DFT results

crystal  system  functional  remark  result
an O vacancy with added 2 F near the interface of amorphous SiO2 on amorphous InGaZnO4  1.3 Å into the amorphous InGaZnO4 from interface 1  HISS  one site in one model; a lower structure may be missing; not checked against measurements  passivation reaction energy (negative if exothermic) exchanging atoms with F2 molecules (Fermi level at mid-gap of amorphous InGaZnO4) -5.12 eV; passivation reaction energy (negative if exothermic) from 2 HF, releasing H2 (Fermi level at mid-gap of amorphous InGaZnO4) 0.96 eV
an O vacancy with added F near the interface of amorphous Al2O3 on amorphous In3GaZn2O8  2.2 Å into the amorphous Al2O3 from interface 1  DFT-r2SCAN  one site in one model; a nearby site is lower; a lower state of another sort isn't counted; a lower structure may be missing; not checked against measurements  passivation reaction energy (negative if exothermic) exchanging atoms with F2 molecules (Fermi level at mid-gap of amorphous In3GaZn2O8) -4.29 eV; passivation reaction energy (negative if exothermic) from HF, releasing 1/2 H2 (Fermi level at mid-gap of amorphous In3GaZn2O8) -1.47 eV
near-interfacial V_O defect with one F atom added, a-Al2O3 on a-InGaZn4O7  2.2 Å into the a-InGaZn4O7 from interface 1  DFT-HSE06  one site in one model; a lower structure may be missing; not checked against measurements  passivation reaction energy (negative if exothermic) exchanging atoms with F2 molecules (Fermi level at mid-gap of amorphous InGaZn4O7) -4.28 eV; passivation reaction energy (negative if exothermic) from HF, releasing 1/2 H2 (Fermi level at mid-gap of amorphous InGaZn4O7) -1.38 eV
Si dangling bond (backed by three O) with added F near the interface of SiO2 on Si(001) (model 4)  3.8 Å into the a-SiO2 from interface 1  HISS  one site in one model; the site was built around H, so may be tight; a lower structure may be missing; not checked against measurements  passivation reaction energy (negative if exothermic) exchanging atoms with F2 molecules (Fermi level at mid-gap of Si) -5.69 eV; passivation reaction energy (negative if exothermic) from HF, releasing 1/2 H2 (Fermi level at mid-gap of Si) -2.65 eV
N on O's site with added F near the interface of amorphous Al2O3 on amorphous InGaZnO4  6.5 Å into the amorphous InGaZnO4 from interface 1  HISS  one site in one model; includes a wider rearrangement of the stack; an unsure charge correction; its depth differs with its charge; not checked against measurements  passivation reaction energy (negative if exothermic) exchanging atoms with F2 molecules (Fermi level at mid-gap of amorphous InGaZnO4) -3.89 eV; passivation reaction energy (negative if exothermic) from HF, releasing 1/2 H2 (Fermi level at mid-gap of amorphous InGaZnO4) -0.85 eV
complex of fluorine with a Si dangling bond (back-bonded to 2 Si + 1 O) in the near-interface region of HfO2 on Si(001)  d = 0.5 Å into Si, interface 1: upper Si(001)/HfO2  DFT-r2SCAN  one site in one model; the site was built around H, so may be tight; a lower structure may be missing; not checked against measurements  passivation reaction energy (negative if exothermic) exchanging atoms with F2 molecules (Fermi level at mid-gap of Si) -5.39 eV; passivation reaction energy (negative if exothermic) from HF, releasing 1/2 H2 (Fermi level at mid-gap of Si) -2.58 eV
silicon dangling bond (three carbon neighbors) with added fluorine near the interface between SiO2 and the polar faces of 4H-SiC  0.8 Å deep in 4H-SiC, interface 1, Si-face (0001) 4H-SiC/SiO2  DFT-HSE06  one site in one model; the site was built around H, so may be tight; a lower structure may be missing; not checked against measurements  passivation reaction energy (negative if exothermic) exchanging atoms with F2 molecules (Fermi level at mid-gap of 4H-SiC) -4.93 eV; passivation reaction energy (negative if exothermic) from HF, releasing 1/2 H2 (Fermi level at mid-gap of 4H-SiC) -2.03 eV
O-deficient site (V_O) with 2 F added, close to the a-HfO2/a-InGa3Zn2O8 interface  2.5 Å into the a-InGa3Zn2O8 from interface 1  DFT-r2SCAN  one site in one model; includes a wider rearrangement of the stack; a lower structure may be missing; not checked against measurements  passivation reaction energy (negative if exothermic) exchanging atoms with F2 molecules (Fermi level at mid-gap of amorphous InGa3Zn2O8) -5.43 eV; passivation reaction energy (negative if exothermic) from 2 HF, releasing H2 (Fermi level at mid-gap of amorphous InGa3Zn2O8) 0.20 eV
O-deficient site (V_O) with 2 F added, close to the a-HfO2/a-InGaZn4O7 interface  2.7 Å into the a-InGaZn4O7 from interface 1  DFT-r2SCAN  one site in one model; includes a wider rearrangement of the stack; a lower structure may be missing; not checked against measurements  passivation reaction energy (negative if exothermic) exchanging atoms with F2 molecules (Fermi level at mid-gap of amorphous InGaZn4O7) -5.84 eV; passivation reaction energy (negative if exothermic) from 2 HF, releasing H2 (Fermi level at mid-gap of amorphous InGaZn4O7) -0.21 eV
(001) silicon with a Si4O5N2 overlayer  Si dangling bond (backed by three Si, a model of the Pb1 centre) with added F near the interface, distance from interface 2 into the Si: 1.1 Å  HISS  one site in one model; the site was built around H, so may be tight; a lower structure may be missing; not checked against measurements  passivation reaction energy (negative if exothermic) exchanging atoms with F2 molecules (Fermi level at mid-gap of Si) -4.79 eV; passivation reaction energy (negative if exothermic) from HF, releasing 1/2 H2 (Fermi level at mid-gap of Si) -1.74 eV